Calculated properties

- gaseous Co(CO)(NO)(thf), name: carbonyl(nitrosyl)(tetrahydrofuran)cobalt: G0W0@ωB97X-D3(BJ)//ωB97X-D3(BJ) (remark: not checked against measurements; spin-contaminated) IE of occupied level 37, numbered from the top with degenerate levels merged 34.2 eV
- (0001) face of beta-Si3N4 carrying 6.0 NH2 sites and 6.0 NH sites per nm², band of the N-H stretch of NH bonded to two Si (one mode per cell) at the reacting site after the step N-H* + Hf(OMe)4 → N-Hf(OMe)3* + MeOH, cell area 1.5 nm²: r2SCAN+rVV10 (remark: such values missed their lab check in r2SCAN+rVV10; the product may have lower forms) ω_harm 3510 1/cm, Morse estimate of the anharmonic vibrational wave number 3351 1/cm, vibrational wavenumber in the harmonic approximation with hydrogen exchanged for deuterium 2564 1/cm
- V_O + 2F defect close to the Si4O5N2/Si(001) interface, distance from interface 2 into the Si: 0.6 Å: HSE06 (remark: one site in one model) net spin moment, q = +1 1 μ_B, largest Hirshfeld atomic magnetic moment, on Si, in charge state +1 0.48 μ_B
- amorphous In-Ga-Zn oxide (In:Ga:Zn = 2:1:1), H atom (neighbours Ga at 1.70 Å (which has 4 O), In at 2.04 Å (2 O); nearest O at 2.54 and 2.68 Å) at an O vacancy holding one H (charge 0; as H on metal; the missing O was bonded to 1 In, 1 Ga and 1 Zn; nearest metals Ga at 1.7 Å, Zn at 1.9 Å, In at 2.5 Å, In at 3.7 Å and In at 3.9 Å): LAK on r2SCAN geometries (remark: not checked against measurements; a learned potential made the glass; it may ionize in a larger cell; this form is never the stable one in HSE06) ¹H isotropic hyperfine coupling constant 73.2 MHz, principal value of A(¹H) with the smallest magnitude 67.7 MHz, intermediate-magnitude principal value of the ¹H hyperfine tensor 69.5 MHz, largest-magnitude eigenvalue of the ¹H hyperfine matrix 82.5 MHz
- initially bare Ge(100), with buckled dimers (p(2×2)), then modified (added HBr: 0.8 per nm²), recoil ejection of GeBr from the surface, kick along the outward normal to the group GeBr as a whole, which has 3 Ge-Ge bonds to the surface and whose Ge lies 2.23 Å below the highest atom, 1.28 nm² cell at 0 K, one trajectory after a recoil of 7.327 eV: r2SCAN molecular dynamics out-of-plane translational kinetic energy of the GeBr group at time 18.39 fs 6.51 eV, out-of-plane translational kinetic energy of the GeBr group at time 35.99 fs 5.06 eV, out-of-plane translational kinetic energy of the GeBr group at time 57.99 fs 3.81 eV, out-of-plane translational kinetic energy of the GeBr group at time 82.19 fs 2.89 eV, out-of-plane translational kinetic energy of the GeBr group at time 108.59 fs 2.17 eV, out-of-plane translational kinetic energy of the GeBr group at time 141.59 fs 1.50 eV
- H diffusion into the Pd(111) surface, 15.1 H atoms per nm² adsorbed (9 per cell), weakest-bound atom only, from the most stable surface site to the most stable site no deeper than 2.15 Å, remaining H left on the surface, over-the-barrier only: BEEF-vdW + harmonic transition-state theory on rescaled rev-vdW-DF2 geometries and vibrations (remark: not checked against measurements) log₁₀[k(200 °C)/s⁻¹] 8.8, log₁₀[k(300 °C)/s⁻¹] 9.5, log₁₀[k(400 °C)/s⁻¹] 10.1
- interstitial H in the Al2O3/Si(001) interface region, 6.3 Å into the amorphous Al2O3 from interface 1, the upper (001) face of Si against Al2O3, bonded to 1 O at charge +1, bonded to 2 Al at charge -1: r2SCAN (remark: one site in one model; shallow levels aren't counted; includes a wider rearrangement of the stack) Fermi-level-independent charge state within the band gap of Si 1 e
- rutile-structured GeO2 (110) surface without adsorbates, etch step *GeCl2 + HCl(g) → *GeCl2-Cl + H (on 1 O) (HCl splitting its H-Cl bond; once the site has reacted with 2 HCl), 1.07 nm² surface cell: rev-vdW-DF2//r2SCAN+rVV10 (remark: not checked against measurements; other bonds change too; sensitive to the slab's thickness) ΔE_rxn from isolated reactants to product -0.63 eV
- zinc-doped ZrO2 in the polar Pca2_1 phase, Zn on 3.12% of cation sites with compensating V_O on 1.56% of O sites, (001) film, +2% biaxial strain, one Zr31ZnO63 SQS: r2SCAN (remark: not checked against measurements) cell parameter a 5.386 Å, unit-cell edge b 5.171 Å, unit-cell parameter c 5.054 Å
- HCOO adsorbed on Ir(111) precovered with 1.9 (Cp) per nm², 1.61 nm² cell: r2SCAN+rVV10//rev-vdW-DF2 (remark: the same calculation in rev-vdW-DF2 missed its lab check on clean surfaces; the layer has a lower arrangement that the search missed) E_form (ref. H2O(g), CH4(g), H2(g)) 1.15 eV
- gas-phase W(CH3)2F4 + Al(CH3)3 ligand-exchange product complex before dissociation into W(CH3)3F3 and Al(CH3)2F, singlet state: r2SCAN-D4//ωB97X-D3(BJ) (remark: not checked against measurements) enthalpy at 298 K with respect to the infinitely separated reactants -160.5 kJ mol⁻¹
- monoclinic HfO2 in P21/c, Ba on Hf's site next to Ba on Hf's site, charge -1, spin 1/2, about C1 symmetry, nucleus: Hf with 8 O at 2.12 to 2.32 Å, 2.32 Å from the atom with the most spin: HSE06 (remark: this charge is never the stable one; the isotropic part lacks core polarization) A_iso(¹⁷⁷Hf) -15.7 MHz, dipolar ¹⁷⁷Hf hyperfine coupling constant T (A∥ = a_iso + 2T) -0.71 MHz
- a-In–Ga–Zn–O with cation ratio In:Ga:Zn = 5:1:3, O atom (of a hydroxyl; neighbours In at 2.18 Å (which has 5 O), In at 2.20 Å (6 O), Zn at 2.38 Å (5 O); H at 0.998 Å; 1.0 Å from the defect) at interstitial H (charge +1; as a hydroxyl; nearest metals Zn at 2.4 Å, Ga at 2.4 Å, In at 2.4 Å, In at 2.5 Å and Zn at 2.6 Å): r2SCAN (remark: such values missed their lab check; a learned potential made the glass) C_Q (e²qQ/h) of ¹⁷O -4.02 MHz, EFG tensor asymmetry 0.66
- Ti2CN in I41/amd, F bound to the N vacancy: RPBE on rescaled r2SCAN geometries (remark: not checked against measurements; the lowest interstitial has a host atom off its site, which may take a high barrier to reach; in the undisturbed crystal it would dissolve less, bind to vacancies much more strongly and perhaps move faster) log10 of the vacancy concentration per host atom required to trap 50% of the F at 100 °C -59.1, log10 of the vacancy concentration per host atom required to trap 50% of the F at 400 °C -32.7, log10 of the vacancy concentration per host atom required to trap 50% of the F at 800 °C -20.5
- wurtzite AlN in P63mc, interstitial P, charge +5, no free-carrier scattering, averaged over directions: r2SCAN + T-matrix and Boltzmann transport (remark: this method missed its lab check on dopants that give free carriers; the defect's scattering is probably a little low; its structure depends on the supercell's size) phonon thermal conductivity at room temperature and a defect density of 1 × 10¹⁷ cm⁻³ 343 W/m-K, κ_L at room temperature with 1 × 10¹⁸ defects/cm³ 333 W/m-K, κ_lat(300 K) at a defect concentration of 1×10¹⁹ cm⁻³ 265 W/m-K, phononic thermal conductivity at room temperature with 1 × 10²⁰ defects per cubic centimeter 132 W/m-K, k_L (300 K, defect conc. 1e21 cm⁻³) 49.6 W/m-K
- surface reaction CH3CH2I_ads → CH2CH2I_ads + H_ads on Rh(111) with 5.0 × 10¹⁴ cm⁻² of preadsorbed I, surface cell area 1.01 nm²: harmonic transition-state theory on r2SCAN+rVV10//rev-vdW-DF2 (remark: the same calculation in rev-vdW-DF2 missed its lab check on clean surfaces' barriers; an adsorbed state may be short-lived; the slab's lower magnetic state isn't used) log10(k_rev/s⁻¹) at 300 °C, per site at unit coverages 8.6
- gas-phase reaction Ir(iPr-amd)(chd) + H2 → IrH(chd) + HiPr-amd, chd: 1,3-cyclohexadiene, iPr-amd: N,N'-diisopropylacetamidinato: transition-state theory on PBE0-D3(BJ) (remark: not checked against measurements; the saddle lies below the separated products; oxidative addition wasn't searched) log10 of the rate per molecule in s⁻¹ at a co-reactant partial pressure of 100 Pa and 300 °C -2.1, log10 of the rate per molecule in s⁻¹ at a co-reactant partial pressure of 100 Pa and 400 °C -0.1
- surface reaction NH3* + Cl* → NH2* + HCl* on ScSi(010) (setting c < a < b) with a mixed Sc/Si surface termination: harmonic transition-state theory on RPBE//rev-vdW-DF2 (remark: freeing the products takes more than this barrier; the path's real top is probably higher; only an estimate, as no saddle converged; a reactant or product has no intact minimum) log10(k_f/s⁻¹) at 200 °C, per site at unit coverages -5.6, log10(k_f/s⁻¹) at 300 °C, per site at unit coverages -2.5, log10(k_f/s⁻¹) at 400 °C, per site at unit coverages -0.2
- 4H-SiC, Ga-Si pair (Ga_{Si}–Si_{C}), 4H polytype, charge 0, spin 1/2, on the hexagonal site of Si and the quasi-cubic site of C, about Cs symmetry, nucleus: Ga with 3 C at 1.95 to 1.96 Å and 1 Si at 2.29 Å, part of the defect, 2.29 Å from the atom with the most spin: DD-PBE0 on HSE06 geometries (remark: the isotropic part lacks core polarization) isotropic hyperfine parameter a(⁶⁹Ga) -56.0 MHz, anisotropic part (A∥ − a_iso)/2 of the ⁶⁹Ga hyperfine interaction 72.1 MHz
- first transition state in the aqueous cleavage of the Si-P bond of SiF3-PH2 (a cluster model of phosphorus-doped silicon) by HF, 3 further explicit waters, etchant at 1 mol/L, associative path; at this point: Si-F forms and 2 H transfers: ωB97M-V/SMD//B3LYP-D4 Wiberg bond order between the central Si and the leaving P 0.99, IAO atomic charge at the Si centre 1.76 e, IAO charge on the leaving P -0.13 e, Wiberg bond index of the forming Si–F bond 0.12
- S on Sb's site in free-standing monolayer antimonene (buckled honeycomb): HSE06 (remark: such sites, shapes and spins missed their lab check) N_↑ − N_↓ (q = -1) 0.0 μ_B, d_min(S–Sb) in charge state -1 2.46 Å, Bader (QTAIM) charge of the S atom, q = -1 -0.82 e
- amorphous InGaZnO4 surface model (OH coverage = 6.9 nm⁻²), band of the O-H stretch of hydrogen-bonded OH bonded to Ga (one mode per cell) at the reacting site before the step O-ZrCl3* + H2O → O-ZrCl2(OH)* + HCl (earlier: ZrCl4 binds at O-H and loses Cl as HCl), cell area 1.2 nm²: r2SCAN+rVV10 (remark: such values missed their lab check in r2SCAN+rVV10; one small patch, and a learned potential made the glass; other bonds also changed, which the equation doesn't show) ω_harm 3652 1/cm, vibrational wavenumber in the harmonic approximation with hydrogen exchanged for deuterium 2659 1/cm
- (2×2)-O/Ru(0001) (0.25 ML, hcp hollow), C atom (in C8H20N2Si; bonded to 3 H and C; C-C 1.53 Å; one of 5 alike) of reacted SiH2(NHtBu)2 (split into C8H20N2Si (on O and Ru) and 2 × H (on Ru)), surface coverage 0.57 nm⁻²: r2SCAN ΔSCF on r2SCAN+rVV10 geometries (remark: its lab check passed, but had no case like this; other products may be lower) C 1s core-level binding energy (CLBE, Fermi-level reference, aligned to one measured peak) 284.50 eV
- low quartz (SiO2), Zr-O pair (Zr_{Si}–O_{i}), total magnetization (μB): 2 for q = +2, 1 for q = +1: HSE06 (remark: it has rearranged away from the named sites; one vibration describes it poorly; from an extrapolated curve; such barriers missed their lab check, and real ones can be far lower) ΔE_b for h⁺ capture (Marcus), initial charge state +1 0.17 eV
- amorphous In-Ga oxide (In:Ga = 1:1), O atom (neighbours Ga at 1.88 Å (which has 4 O), Ga at 1.93 Å (4 O), Ga at 1.95 Å (4 O); 2.36 Å from the defect) at an O vacancy holding one H (charge +1; as H on metal; the missing O was bonded to 2 In and 2 Ga; nearest metals Ga at 2.1 Å, In at 2.2 Å, Ga at 2.4 Å, In at 2.9 Å and In at 3.4 Å): LAK on r2SCAN geometries (remark: such values missed their lab check; a learned potential made the glass; the structure isn't a minimum in HSE06) C_Q (e²qQ/h) of ¹⁷O 6.25 MHz, EFG tensor asymmetry 0.27
- gaseous Rh(MeCp)2, name: bis(methylcyclopentadienyl)rhodium: G0W0@ωB97X-D3(BJ)//ωB97X-D3(BJ) (remark: not checked against measurements) IE of occupied level 7, numbered from the top with degenerate levels merged 8.4 eV, IE of occupied level 8, numbered from the top with degenerate levels merged 8.4 eV, IE of occupied level 9, numbered from the top with degenerate levels merged 9.6 eV, IE of occupied level 10, numbered from the top with degenerate levels merged 9.9 eV, IE of occupied level 11, numbered from the top with degenerate levels merged 10.6 eV, IE of occupied level 12, numbered from the top with degenerate levels merged 12.0 eV
- pristine (111) facet of Au, ordered monolayer of the phosphonic acid C6H7O3P (R-PO(OH)2 → RPO3* + H2, R = phenyl), coverage 4.58 molecules nm⁻², 2 per surface cell: optB88-vdW on rev-vdW-DF2 geometries (remark: not checked against measurements; without the herringbone reconstruction) per-molecule reaction energy ΔE_r (from the uncoated surface and gaseous reactant, ΔE_r < 0 favorable) 0.64 eV
- O-vacancy defect in a-In-Sn-Zn-O of metal composition In:Sn:Zn = 4:1:1 (atomic), average over sites: HSE06 (relaxed in HSE06) (remark: a learned potential made the glass; not checked against measurements) minimum one-hop energy barrier for vacancy migration, charge +2 0.63 eV
- diffusion of the N vacancy along the Σ5 (001) twist grain boundary in rock-salt TiN: RPBE (remark: not checked against measurements) E_segr vs the same defect in bulk TiN (<0 = bound) -0.94 eV
- a-In–Ga–Zn–O with cation ratio In:Ga:Zn = 1:3:2, O atom (bonded to 1 Ga and 2 Zn; to 1 Ga and 3 Zn without the defect; 3.08 Å from the defect) at an O vacancy with one H 3.6 Å away (charge -1; as H on metal; the missing O was bonded to 1 Ga and 3 Zn; the metals nearest to the vacant site are Zn at 1.2 Å, Ga at 1.6 Å, Zn at 2.4 Å, Ga at 3.0 Å and Ga at 3.5 Å): LAK on r2SCAN geometries (remark: such values missed their lab check; a learned potential made the glass; metals trap two of the electrons, and in HSE06 such forms are almost never as stable as charge +1) C_Q (e²qQ/h) of ¹⁷O 5.76 MHz
- wurtzite AlN with Li on 4.17% of the cation sites and Ta on 4.17% of the cation sites, stress-free, one quasi-random Al44Li2Ta2N48 cell, uniform polarization reversal through the layered hexagonal structure: r2SCAN+rVV10 (remark: this method missed its lab check; real films switch at far lower fields) intrinsic E_c from the steepest slope of the path (forward) 22.8 MV/cm, intrinsic E_c from the steepest slope of the path (backward) 21.5 MV/cm
- the first intermediate in the aqueous cleavage of the Si-O bond of Si(OSiH3)(OH)2-OH (a cluster model of SiO2) by F⁻ with NH4⁺, 3 further explicit waters, etchant at 1 mol/L, its parts already together, associative path; at this point: adduct: B3LYP-D4/C-PCM Si–O(leaving group) distance 1.704 Å, new Si–F bond length 1.758 Å, angle between the newly bound group and the leaving group at the reaction center 88 deg